First-principles data

Formula, Symmetry, System, Theory, Remark, ²⁷Al isotropic hyperfine coupling constant [MHz], ²⁷Al dipolar hyperfine coupling b (A∥ = a_iso + 2b) [MHz]
w-AlN, -, "Zr–vacancy complex (ZrAl–VAl), charge -1, spin 1/2, about C1 symmetry, nucleus: Al with 4 N at 1.86 to 1.89 Å, 1.89 Å from the atom with the most spin", DD-PBE0 on HSE06 geometries, the isotropic part lacks core polarization, -25.6, 1.23
alpha-Al2O3, "R-3c, No. 167", "Ca–N complex (CaAl–NO), charge -1, spin 1/2, about C1 symmetry, nucleus: Al with 5 O at 1.88 to 1.97 Å and 1 N at 1.96 Å, 1.96 Å from the atom with the most spin", HSE06, the isotropic part lacks core polarization, -21.1, 1.10